DFT results

MACE-MPA-0 (machine-learned potential) gives neutral Vac_{P} (site 3 of 3) in orthorhombic Nb4AsP3 in #25 (32-atom simulation cell, with respect to the elemental phases) a formation energy of 3.53 eV.

GGA-PBE predicts that a (10-10)-cut slab of NbN (niobium nitride) (around 8 angstroms thick, outermost niobium swapped out for hafnium) has a DOS near E_F (about ±0.2 eV) of 0.407 states/eV per atom.

GGA-PBE gives orthorhombic CsLaCdN2 in #36 (remark: doubtful) a hole effective mass m_h* harmonically averaged over directions of 2.477 m₀.

MACE-MPA-0 (machine-learned potential) predicts that Nb_{W} in hexagonal TaWS4 in #187 (sublattice concentration 1/4) (remark: doubtful: it includes the strain energy of another functional's geometry) has a ΔE_sub of -0.74 eV.